First-principles data

PBEsol run on Al8P5Sb3 (Pm), +2.25% biaxial strain in the (010) plane finished: strain-induced change in total energy = 10.35 meV atom⁻¹, mean in-plane normal stress in the tension-positive convention = 3.119 GPa
r2SCAN run on Ca2Mg3Cu (R-3m) finished: ρλ along the c-axis = 14.23 10⁻¹⁶ Ω m²
r2SCAN run on Li2Hg2PSb (R3m), -1.5% uniaxial deformation along [1-100], cell otherwise fixed finished: average DOS within approximately ±0.2 eV of the Fermi level = 0.063 states/eV per atom, strain-induced change in total energy = 1.235 meV atom⁻¹, longitudinal stress in uniaxial tension (+) or compression (−) = -1.219 GPa
HSEsol run on RuAgZnSn intermetallic (F-43m), at the lattice parameters of RuRhZnSn finished: calculated VBM–CBM gap = 0.0 eV
PBEsol run on TiV2Ga3 intermetallic (Cmmm), +1.2% axial strain in the [010] direction finished: average volume per atom = 14 Å^3/atom
HSE12s run on aluminum gallium telluride AlGaTe3 (Cc), +1% (100) biaxial strain (remark: without LO-TO splitting) finished: highest phonon wavenumber at q = 0 (without LO–TO splitting) = 344 cm⁻¹
HSE06 run on MnPtAg intermetallic (I4mm) (remark: doubtful: the cell is unstable against strain in DFT) finished: C11 = 42.60 GPa, C12 = 180.4 GPa, C13 = 114.9 GPa, C33 = 116.6 GPa, C44 = 76.11 GPa
rVV10 run on Ti2TaS5Se (P3m1), at 3 GPa finished: average DOS within approximately ±0.2 eV of the Fermi level = 0.352 states/eV per atom
r²SCAN+D3(BJ) run on aluminum sulfide Al2S3 (C2/m), at the lattice parameters of Ga2S3 (remark: without LO-TO splitting) finished: highest phonon wavenumber at q = 0 (without LO–TO splitting) = 546 cm⁻¹
LDA run on BaMgAl (I4/mmm), +2% uniaxial strain along [110] finished: average DOS within approximately ±0.2 eV of the Fermi level = 0.750 states/eV per atom
PBEsol run on SrClBr (R-3m), -0.5% (11-20) biaxial strain finished: strain-induced change in total energy = 0.218 meV atom⁻¹, mean in-plane normal stress in the tension-positive convention = -0.235 GPa
PBEsol run on pyrite-type PtP2 (Pa-3) finished: calculated VBM–CBM gap = 1.2 eV
r2SCAN run on cadmium mercury selenide Cd3Hg2Se5 (I-4m2), -1% axial strain in the [100] direction finished: strain-induced change in total energy = 0.382 meV atom⁻¹, longitudinal stress in uniaxial tension (+) or compression (−) = -0.420 GPa
HSE06 run on lanthanum lithium zinc silicide La2LiZnSi2 (P-6m2), at the lattice parameters of La2CuZnSi2 finished: calculated VBM–CBM gap = 0.0 eV
MACE-MPA-0 (machine-learned potential) run on MgHg2Zn4O7 (R3m) finished: average volume per atom = 14 Å^3/atom
rVV10 run on ZrV2S5Se (Cm) finished: calculated VBM–CBM gap = 0.0 eV
PBEsol run on cadmium mercury zinc sulfide CdHgZnS3 (Imm2) finished: polycrystalline transverse sound velocity = 1.907 km s⁻¹, elastic Debye temperature θD = 224.9 K
PET-OMAD-S (machine-learned potential) run on Cd3SnS3Se (R3m) finished: K0 = 69 GPa
HSE06 run on rubidium yttrium indium sulfide RbY2InS4 (P-6m2) finished: formation enthalpy = -1.8 eV/atom
PBEsol+SOC run on TaNiCo2Cu2 intermetallic (Imm2) finished: net magnetic moment μ = 0.2 μ_B/atom
AM05 run on SrAgO2 (P4/mmm) finished: calculated VBM–CBM gap = 0.0 eV
r²SCAN+D4 run on AsSI (P21/m) finished: average volume per atom = 30 Å^3/atom
HSE06+D3 run on CdPSeTe2 (C2/m) finished: average volume per atom = 29 Å^3/atom
r2SCAN run on indium gallium phosphide InGa3P4 (R3m) finished: min. optical phonon freq. at Γ (imag. as negative) = 54.38 cm⁻¹, average lattice thermal conductivity at 300 K = 42.59 W m-1 K-1, κ_lat ⊥ c at 300 K = 46.91 W m-1 K-1, κL,c(300 K) = 33.96 W m-1 K-1, average lattice thermal conductivity of the isotopically pure crystal at 300 K = 44.57 W m-1 K-1
LDA run on barium zinc oxide BaZnO2 (P3_121) finished: calculated Eg (direct) = 2.324 eV
r2SCAN run on BaCa intermetallic (P4/mmm) finished: resistivity–mean free path product in the basal plane = 24.95 10⁻¹⁶ Ω m², ρλ along the c-axis = 24.40 10⁻¹⁶ Ω m²
PET-MAD-S 1.6 (machine-learned potential) run on GaAlPBi (Pmm2) finished: K0 = 57 GPa
GLLB-SC run on HfTi3Si2C6 (P3m1) finished: hole effective mass (harmonic mean over directions) = 2.591 mₑ
HSE06 run on TiPdNiGa intermetallic (F-43m) finished: average DOS within approximately ±0.2 eV of the Fermi level = 0.576 states/eV per atom, average electron speed at the Fermi level = 4.252 10⁵ m/s
HSEsol run on calcium iridium boride CaIr3B (Pm-3m) finished: average volume per atom = 14 Å^3/atom
PBEsol run on barium platinum selenide Ba2PtSe (P4/mmm) finished: K0 = 41 GPa
r²SCAN+rVV10 run on HfPbSe3Te (P3m1), +2.4% (0001) biaxial strain finished: average volume per atom = 29 Å^3/atom